Computed values

1. single V atom substituted for S in free-standing monolayer 2H-WS2: rev-vdW-DF2 (remark: not checked against measurements) neutral defect formation energy referenced to bcc V and α-S 4.42 eV